DFT results

PET-OMat-S (machine-learned potential) gives ZnNi2O4 (I41/a) a volume of 10 Å³ per atom.
PBEsol predicts that EuSrNF (R3m) has a mass density of 6.465 g cm⁻³, an average distance from each atom to its closest neighbor of 2.525 Å, a cell parameter a of 3.646 Å, a c lattice constant of 18.25 Å and an average nearest-neighbor distance at the 3-coordinate Eu site of 2.442 Å.